tetragonal BaLaAgO$_4$ (space group I4mm, tetragonal) by PBEsol -> density of states within about 0.2 eV of the Fermi level 0.242 states/eV per atom
cubic ZnSe (space group Fm-3m, cubic), +3% (001) biaxial strain, out-of-plane dimension fixed by TPSS -> density of states within about 0.2 eV of the Fermi level 0.342 states/eV per atom, mean Fermi velocity 4.185 10⁵ m/s, energy relative to the unstrained cell 7.065 meV/atom, mean in-plane stress, positive in tension 4.616 GPa
tetragonal ZrTiCo$_2$Cu$_2$In$_2$ (space group P-4m2, tetragonal), +1.6% biaxial strain parallel to (110) by HSE06 -> density of states within about 0.2 eV of the Fermi level 0.690 states/eV per atom, energy relative to the unstrained cell 3.333 meV/atom, mean in-plane stress, positive in tension 2.278 GPa
trigonal In$_2$AlP$_3$ (space group P-3m1, trigonal), -2% biaxial strain parallel to (0001) by WC -> density of states within about 0.2 eV of the Fermi level 0.489 states/eV per atom
rhombohedral Hf$_2$Ti$_2$Ru (space group R-3m, rhombohedral) by WC -> density of states within about 0.2 eV of the Fermi level 0.732 states/eV per atom
tetragonal CuAu$_2$Zn (space group I-4m2, tetragonal) by HSEsol -> density of states within about 0.2 eV of the Fermi level 0.241 states/eV per atom, mean Fermi velocity 13.62 10⁵ m/s
rhombohedral Sn$_2$MoSiO$_6$ (space group R3, rhombohedral) by r2SCAN+rVV10 -> density of states within about 0.2 eV of the Fermi level 0.373 states/eV per atom, spin polarisation near the Fermi level 100 %
orthorhombic Ba$_2$Mn$_2$FeCoP$_4$ (space group C222, orthorhombic), under 3 GPa pressure by HSEsol+SOC -> density of states within about 0.2 eV of the Fermi level 0.396 states/eV per atom